We ran DFT-PBE on tetragonal CSi3 [P-4m2, No. 115] and found that its density of electronic states g(E) within roughly 0.2 eV on either side of the Fermi level is 0.120 states/eV per atom.

We ran HSE06@PBE on antifluorite Li2Se [Fm-3m] and found that its computed Eg^dir is 4.403 eV.

When rock-salt KH is calculated with DFT-PBEsol, the Hill shear modulus is 11.47 GPa, the VRH-averaged elastic modulus E is 27.58 GPa, the elastic stiffness c12 is 6.19 GPa, the elastic stiffness c44 is 10.10 GPa, the highest zone-center phonon frequency of the computed cell is 659.4 cm^-1 and the Voigt-Reuss-Hill Poisson ratio ν_VRH is 0.202.

We ran HSE06@PBE on zinc-blende ZnSe [F-43m, No. 216] (at 1.5 GPa) and found that its computed Eg^dir is 2.478 eV. In experiments on ZnSe (F-43m), the band gap is 2.7 eV (p-type).